crystal; space group; system; experimental value; theory; remark; result
CsRhPtPb2; Cccm; -; -; DFT-PBE; -; "D_calc 9.15 g/cm^3; E_coh 3.73 eV per atom; density of states at the Fermi level 0.27 per eV per atom"
Ca2OsH6; P-3m1; -; -; DFT-r2SCAN; -; E_f -0.56 eV per atom
BaPrFe2Si6; P4mm; -; -; DFT-r2SCAN; -; cell volume per atom 17.8 Å³ per atom
CaAlSi (20-23) surface; P6_3/mmc; -; -; DFT-r2SCAN; -; γ_surf 0.89 J/m²
SmAgSe2; P-42_1m; -; -; r²SCAN+rVV10; -; "D_calc 6.82 g/cm^3; energy relative to competing phases 12 meV/atom"
Al-doped 4H-SiC (N_Al = 10^19.5 cm⁻³, T_growth = 1550 °C, anion share = 1); -; -; -; VASP (PBEsol); in holes, at the solubility limit; log10 of the doping limit in cm⁻³ 19.52
HoAl2; P6/mmm; -; HoAl2 (Fd-3m): density 6.095 g/cm³ (X-ray density); DFT-r2SCAN; -; "D_calc 5.92 g/cm^3; density of states at the Fermi level 0.361 per eV per atom"
Ra2SiS4; P21/m; P on S's site; -; r²SCAN, against HSE06's band edges; -; "donor level below the CBM 3.09 eV; dopant's acceptor transition level relative to the VBM 1.78 eV; ionisation energy of the defect's deepest level with respect to the closer band edge 1.78 eV"
Si in Ge(001) at +1% strain under Bi at Δμ = −0.05 eV; -; -; -; VASP (PBE); -; "surface energy γ 0.317 J/m²; clearing chemical potential -0.582 eV; mean value of the surface stress -0.00032 N/m; phase-boundary distance 0.53 eV; energy change on segregation 0.0871 eV"
TiPt2H; I-4m2; (001) surface, another cut; -; DFT-r2SCAN; -; γ_surf 0.83 J/m²
ZnTe:As ([As] = 10^19.25 cm⁻³, growth temperature 700 °C, anion share 0.5); -; -; -; our DFT code (r²SCAN); -; "log10 of the hole concentration in cm⁻³ 19.25; acceptor energy level 0.0447 eV; supersaturation Δμ -0.222 eV"
CuGaS2, doped with 10^20.5 cm⁻³ Cd, grown at 900 °C with anion share 1 and copper share 1; -; -; -; VASP (PBEsol with hybrid band edges); -; "log10 of the hole concentration in cm⁻³ 16.94; log₁₀ of the solubility C_sol in cm⁻³ 20.77; supersaturation Δμ -0.0699 eV"